DFT results

Y6InSnC2 (Fm-3m), on the lattice of Y6SnGeC2 | WC | density of states N(E) averaged over approximately EF ± 0.2 eV: 0.300 states/eV per atom
ScAuAg2 (I4/mmm) | HSE06 | density of states N(E) averaged over approximately EF ± 0.2 eV: 0.292 states/eV per atom | mean Fermi velocity ⟨vF⟩: 7.514 10⁵ m/s
RhCu₅ (P4/mmm, No. 123) | r²SCAN | density of states N(E) averaged over approximately EF ± 0.2 eV: 0.637 states/eV per atom | intraband plasma frequency ωp (isotropic average): 6.061 eV | ħω_p,ab: 6.715 eV | c-axis unscreened plasma energy: 4.476 eV | bulk resistivity × MFP, directional mean: 8.194 10⁻¹⁶ Ω m² | in-plane ρλ product: 6.764 10⁻¹⁶ Ω m²
Nb₅MoSn₂ (P4̄m2, No. 115) | r2SCAN+SOC | density of states N(E) averaged over approximately EF ± 0.2 eV: 1.077 states/eV per atom
AuSn (P6̄m2, No. 187), in the AuAl lattice | LAK | density of states N(E) averaged over approximately EF ± 0.2 eV: 0.447 states/eV per atom
TiIr₂Cu (I4/mmm, No. 139) | revTPSS | density of states N(E) averaged over approximately EF ± 0.2 eV: 0.855 states/eV per atom | mean Fermi velocity ⟨vF⟩: 3.682 10⁵ m/s
WMoRu₂ (I4/mmm, No. 139) | GGA-PBEsol | density of states N(E) averaged over approximately EF ± 0.2 eV: 1.010 states/eV per atom | mean Fermi velocity ⟨vF⟩: 5.688 10⁵ m/s | shear modulus (VRH average): 136.2 GPa | aggregate Young's modulus Y (VRH): 357.4 GPa | elastic stiffness coefficient c11: 429.7 GPa | elastic stiffness coefficient c12: 258.0 GPa
MgCu2In (Fm-3m) | r²SCAN | density of states N(E) averaged over approximately EF ± 0.2 eV: 0.200 states/eV per atom | mean Fermi velocity ⟨vF⟩: 13.33 10⁵ m/s | shear modulus (VRH average): 42.02 GPa | aggregate Young's modulus Y (VRH): 109.7 GPa | elastic stiffness coefficient c11: 115.8 GPa | elastic stiffness coefficient c12: 82.51 GPa